intermetallic MgYInCu in F-43m; PET-OMat-S (machine-learned potential); lowest zone-center optical phonon frequency (negative if imaginary) 73.69 cm⁻¹
W2AlSi3 in P4mm; DFT (PBEsol); e-ph resistivity at 300 K (I ∥ ab) 17.49 micro-ohm cm; phonon-induced electrical resistivity in the c direction at 300 K 57.00 micro-ohm cm; electron-phonon coupling strength λ 0.243; average distance an electron travels between collisions at 300 K 8.698 nm
magnesium telluride in R3m; DFT (r2SCAN); lowest zone-center optical phonon frequency (negative if imaginary) 32.45 cm⁻¹; mean clamped-ion dielectric constant 4.955; direction-averaged n(0) 2.226; birefringence n_∥ − n_⊥ relative to the optic axis 0.011
ordered Mg0.5Zn0.5Te in P-4m2, +0.5% biaxial strain parallel to (100); PBEsol on HSE06 bands+SOC; 300 K electron mobility averaged over x, y and z 595.5 cm2/V·s; μ_n (∥ strain plane, avg., 300 K) 597.8 cm2/V·s; cross-plane electron mobility (normal to the strained plane, 300 K) 590.9 cm2/V·s; orientation-averaged mobility of holes at 300 K 65.19 cm2/V·s; average μ_h in the strain plane at 300 K 51.02 cm2/V·s; μ_h (300 K, perpendicular to the strained plane) 93.54 cm2/V·s
Al2InBN4 in P-42m; BLYP; computed bandgap 2.24 eV
lithium tantalum sulfide (Li3TaS4) in P-43m; DFT (PBEsol); bulk modulus 12 GPa
Cu2CdSnSe3Te in Cm, -1.5% biaxial strain in the (010) plane; PET-OMAD-S+D3(BJ) (machine-learned potential); lowest zone-center optical phonon frequency (negative if imaginary) 35.31 cm⁻¹
La2Sr2O2S3 in C2/m; DFT (PBEsol); computed direct band gap 2.263 eV
TiZr2GeO8 in Pmmm; DFT (PBEsol) (remark: doubtful); mean clamped-ion dielectric constant 5.831; direction-averaged n(0) 2.415
hafnium tin selenide (HfSn5Se12) in C2; DFT (PBEsol) (remark: doubtful); mean clamped-ion dielectric constant 7.317; direction-averaged n(0) 2.705
diniobium nitride in R-3m; hybrid DFT (HSE06); density of states within about 0.2 eV of the Fermi energy 0.471 states/eV per atom; Fermi velocity averaged over the Fermi surface 5.586 10⁵ m/s
molybdenum titanium vanadium carbide (Mo3TiV2C6) in P3m1; PET-OMAD-S (machine-learned potential); formation enthalpy -0.31 eV/atom